Calculated properties

Within r2SCAN meta-GGA, MnBiCa2O6 [#36] is found to have a cell volume per atom of 14.5 A^3/atom.
Within the study of a defect (r²SCAN, against HSE06's band edges), F on Te's site in Cd2OTe [I-42d] is found to have a defect formation energy for a midgap Fermi level, minimized over the allowed atomic chemical potentials of -0.35 eV.
Within HSEsol, Cd2HgS3 [#9] is found to have an E_form of -0.59 eV atom⁻¹.
Within r2SCAN meta-GGA, Au2PbF8 [#97] is found to have an elongation ratio of the Wulff shape of 1.17, a flatness of the Wulff polyhedron of 1, an area-weighted mean surface energy from the Wulff construction of 0.233 J/m^2, a formation energy of a 5 nm nanoparticle of -1.588 eV atom⁻¹ and a Wulff crystal sphericity of 0.92.